DFT results

| Compound | Symmetry | Case | Functional | Remark | Result |
|---|---|---|---|---|---|
| Sr3Ca3HfO8 | C2/m | [001] axis strained uniaxially by +2% | B1WC | - | theoretical smallest valence-to-conduction band gap at the same k-point 5.281 eV |
| Mg2CdZnS4 | Cm | - | HSE06 | - | theoretical smallest valence-to-conduction band gap at the same k-point 3.251 eV |
| Zr2Si | I4/mcm | [001] axis strained uniaxially by -0.75% | rMS-RPBEl | - | density of states N(E) averaged over approximately EF ± 0.2 eV 0.494 states/eV per atom; E(ε) − E(0) 0.733 meV atom⁻¹; uniaxial tensile stress (negative in compression) -1.609 GPa |
| MgSc2Te4 | R-3m | - | rev-vdW-DF2 | - | compression modulus 33 GPa |
| C4H5NO4S | P-1 | +2% biaxial strain in the (100) plane | r2SCAN+D3(BJ) | - | E(ε) − E(0) 0.306 meV atom⁻¹; mean biaxial stress (tension positive) 0.279 GPa |
| USbBi | P4/nmm | - | r2SCAN+SOC | - | density of states N(E) averaged over approximately EF ± 0.2 eV 0.778 states/eV per atom; max. atomic spin moment ms 2.040 Bohr magnetons; largest absolute orbital contribution to an atom's magnetic moment 1.655 Bohr magnetons |
| CdGeTeO6 | P-31m | -1.5% biaxial strain in the (0001) plane, other dimensions held | r2SCAN+D3(BJ) | - | theoretical E_gap 0.00 eV |
| AuPF6 | C2/c | - | SevenNet-0 (machine-learned potential) | doubtful: it relaxed to a cell whose proportions differ from the given one's by over 8% | ΔHf -1.97 eV atom⁻¹ |
| Zr3Co2Cu3 | P-62m | [0001] axis strained uniaxially by -2.25% | r²SCAN | - | a-axis lattice constant 6.720 Å; c-axis length 3.175 Å; crystallographic density Dx 7.785 g cm⁻³; average nearest-neighbor distance ⟨dNN⟩ 2.580 Å; minimum first-shell distance around Co 2.574 Å; maximum first-shell Co–neighbour separation r_max 2.691 Å |
| thortveitite-type In2Si2O7 | - | [001] axis strained uniaxially by +1.6% | DD-PBE0 | - | theoretical E_gap 5.94 eV |
| SnGe2SiSe8 | P-4 | +0.5% biaxial strain in the (100) plane | HSE12 | - | theoretical smallest valence-to-conduction band gap at the same k-point 3.026 eV |
| Pb3SnMgTe5 | R3m | - | MACE-MPA-0 (machine-learned potential) | - | compression modulus 39 GPa |